Simulation summary

r2SCAN molecular dynamics gives one impact of a neutral 5 eV F atom on fluorine-terminated silicon (100) in the 2×1 reconstruction (one F at each end of every dimer) (along the normal, straight-in line passing 1.31 Å from Si (z = −2.5 Å) and 0.63 Å from Si (z = −3.9 Å), z from the top, slab at 0 K, when the projectile feels its largest force) (remark: one trajectory, not a mean) a force F exerted on the projectile of 9.6 eV/Å, a projectile distance to the closest silicon atom of 1.50 Å, a projectile depth below the topmost host atom (negative if above) of 1.73 Å and a kinetic energy (KE) of the impinging particle of 4.69 eV.